Simulation summary

MgSiZn (P-62m) / PET-OMAD-S (machine-learned potential) / volume: 16 Å³ per atom
GaAl2P2Sb (I-4m2) / PBEsol / lowest optical phonon at the zone centre (negative if imaginary): 70.44 cm⁻¹